crystal & symmetry & system & theory & remark & result \\
\hline
Ni$_3$ZnAl$_2$ & P4/mmm, no. 123 & (110) surface plane, d$_{slab}$ = 4.1 Å & DFT (LDA) & - & N(E) within ~0.2 eV of E$_F$ 0.652 states/eV per atom \\
WSi$_5$C$_6$ & Pmm2, no. 25 & neutral vacancy on the tungsten sublattice, vs. pure elements, 48 atoms/cell & DFT-HSE06 & doubtful: it includes the strain energy of another functional's geometry & E$_f$ 2.06 eV \\
TiNb$_3$C$_2$N$_2$ & I4/mmm, no. 139 & (100) surface plane, d$_{slab}$ = 10.9 Å & optB88-vdW & - & N(E) within ~0.2 eV of E$_F$ 0.418 states/eV per atom \\
NbIr$_2$Cu & I4/mmm, no. 139 & - & optB86b-vdW & - & N(E) within ~0.2 eV of E$_F$ 0.575 states/eV per atom; mean carrier speed at the Fermi energy 5.048 10⁵ m/s \\
Ba$_2$RuAlO$_6$ & Fm$\bar{3}$m, no. 225 & - & DFT-HSE06 & not the ground state & theoretical VBM–CBM gap 1.88 eV \\
CuAuAl$_2$Se$_4$ & I$\bar{4}$, no. 82 & - & DFT-PBEsol & - & v$_t$ (polycrystal) 1.935 km/s; Debye temperature Θ$_D$ from the average sound velocity 229.6 K \\
Zr$_2$CuAs$_4$ & P$\bar{4}$m2, no. 115 & neutral vacancy on the arsenic sublattice (site 2 of 3), supercell of 28 atoms & r2SCAN+rVV10+SOC & - & N(E) within ~0.4 eV of E$_F$ 0.242 states/eV per atom \\
TaMoN & P4/nmm & - & DFT-HSE06 & - & theoretical VBM–CBM gap 0.00 eV \\
Cu$_2$MnSiSe$_4$ & I$\bar{4}$2m, no. 121 & boron substituting for silicon, substituted fraction x = 1/4 & r2SCAN+rVV10 & - & energy of substitution 1.10 eV \\
Y$_5$Ga$_2$Ge$_2$ & Cm, no. 8 & - & r2SCAN+D3(BJ)-ATM & - & mean atomic volume 24.0 Å^3/atom \\
RaAg$_2$SnSe$_4$ & I222, no. 23 & (100) surface plane, d$_{slab}$ = 10.5 Å & BEEF-vdW & doubtful: the cells may differ in a second way, such as a distortion that only some of them made, so their differences needn't come from the stated change & ionisation energy 5.44 eV \\
WMoGe$_4$ & Cmmm, no. 65 & (010) surface plane, d$_{slab}$ = 4.1 Å & DFT (LDA) & - & theoretical VBM–CBM gap 0.00 eV \\
BaCuBiSe$_3$ & P$\bar{1}$, no. 2 & cadmium substituting for copper, substituted fraction x = 1/6 & DFT-r2SCAN & - & length of lattice vector a 4.353 angstrom; unit-cell parameter b 8.913 angstrom; c-axis lattice parameter 9.270 angstrom; doped-site bond distance d$_{avg}$, averaged over the 6 nearest neighbours 2.804 angstrom; volume change per atom 2.791 % \\
In$_6$P$_2$As$_3$Sb & P3m1, no. 156 & neutral vacancy on the indium sublattice (site 2 of 6), vs. pure elements, 36 atoms/cell & DFT-r2SCAN & - & E$_f$ 1.97 eV \\
Nb$_{12}$Al$_3$Sn & Pmmm, no. 47 & neutral vacancy on the niobium sublattice (site 5 of 5), vs. pure elements, 32 atoms/cell & DFT-r2SCAN & - & E$_f$ 2.29 eV \\
CsPO$_3$ & Pnma, no. 62 & neutral vacancy on the cesium sublattice, supercell of 40 atoms & SCAN+rVV10 & - & net spin magnetization integrated over the cell 1 Bohr magnetons; largest atomic spin magnetic moment 0.090 Bohr magnetons \\
Ga2Te5 & I4/m & (101) surface, 10.3 Å film & N12-SX & doubtful: it includes the strain energy of another functional's geometry & surface energy 0.23 J m⁻² \\
Ca2Ni4Al3Ga & C222 & - & DFT-PBEsol & - & mean atomic volume 16.2 Å^3/atom \\
ThPo$_2$Br$_2$ & C2/m, no. 12 & selenium substituting for bromine, substituted fraction x = 1/12 & DFT-r2SCAN & - & N(E) within ~0.4 eV of E$_F$ 0.189 states/eV per atom \\
K3LaBr6 & R-3 & (11-20) surface, 4.1 Å film & PET-OMat-S (machine-learned potential) & - & surface energy 0.21 J m⁻² \\
Hf$_2$Co$_2$Au & P4/mbm, no. 127 & (100) surface plane, d$_{slab}$ = 3.5 Å & PBEsol+SOC & - & WF 3.98 eV \\
Sr$_3$Ga$_2$GeSi & C2, no. 5 & arsenic substituting for germanium, substituted fraction x = 1/5 & DFT-PBEsol & - & energy of substitution -0.62 eV \\
CaSc$_2$O$_4$ & Cmcm, no. 63 & yttrium substituting for calcium, substituted fraction x = 1/6 & DFT (LDA) & doubtful: it includes the strain energy of another functional's geometry & energy of substitution -0.61 eV \\
WSSe & - & antimony substituting for tungsten (next to 4 S and 2 Se) in a sheet, 25% Sb-doped & DFT-r2SCAN & doubtful & WF 5.31 eV \\
ScAl5N6 & P31m & neutral O interstitial, 36-atom cell & DFT-HSE06 & - & theoretical largest energy gap near the Fermi level 4.611 eV; theoretical electronic gap between occupied and empty levels 4.611 eV \\
cinnabar-type HgO & - & cobalt substituting for mercury, substituted fraction x = 1/12 & MS-B86bl & - & net spin magnetization integrated over the cell 3 Bohr magnetons; largest atomic spin magnetic moment 2.573 Bohr magnetons \\
hexagonal La₃MnAlS₇ & P6₃ & Zn_Mn defect, 1 in 4 & DFT-PBEsol & not the ground state & net spin magnetization integrated over the cell 15 Bohr magnetons; largest atomic spin magnetic moment 4.172 Bohr magnetons \\
Pb2Ti3O8 & C2/m & - & DFT-HSE06 & - & mean atomic volume 14.2 Å^3/atom \\
triclinic Re₂SSeTe₂ & P1̄, no. 2 & nanosheet, 2 layers & rVV10 & - & ionisation energy 5.06 eV \\
W2AlInO8 & P-3m1 & - & DFT-r2SCAN & doubtful & orientationally averaged effective hole mass (harmonic average) 2.516 mₑ \\
Y2Ge & P31m & - & MS-PBEl & - & N(E) within ~0.4 eV of E$_F$ 1.154 states/eV per atom \\
NaAgN$_2$O$_4$ & Fdd2, no. 43 & neutral vacancy on the oxygen sublattice (3-fold site), supercell of 32 atoms & DSH & - & theoretical largest energy gap near the Fermi level 4.560 eV; theoretical electronic gap between occupied and empty levels 4.560 eV; net spin magnetization integrated over the cell 2 Bohr magnetons; largest atomic spin magnetic moment 0.886 Bohr magnetons \\